low-cristobalite SiO2(101) (single-silanol coverage: 4.9 nm⁻²), band of the symmetric N-C stretch of CH2 bonded to C and N (mixed with the Si-N stretch of N bonded to two C and Si; C-C stretch of CH3 bonded to C; one mode per cell) at the reacting site after the step O-H* + SiMe3(NEt2) → O-SiMe2(NEt2)* + CH4, 1.6 nm² cell by r2SCAN+rVV10 (remark: such values missed their lab check in r2SCAN+rVV10; the product may have lower forms) → harmonic vibrational frequency 894 cm⁻¹